Calculated properties

* Cu₃GeSeS₃ (Cm): r²SCAN ħω_p 2.88 eV, rms Fermi velocity ⟨v_F²⟩^(1/2) 3.14 ×10⁵ m/s, ρ·λ 20.6 ×10⁻¹⁶ Ω m², minimum plasma frequency 2.75 eV, largest principal plasma frequency 3.06 eV, ρλ product along the best axis 17.9 ×10⁻¹⁶ Ω m²
* TiPd₃Zn₂ (P4/mmm): r²SCAN ħω_p 4.70 eV, rms Fermi velocity ⟨v_F²⟩^(1/2) 5.78 ×10⁵ m/s, ρ·λ 14.1 ×10⁻¹⁶ Ω m², minimum plasma frequency 4.47 eV, largest principal plasma frequency 5.14 eV, ρλ product along the best axis 13.9 ×10⁻¹⁶ Ω m²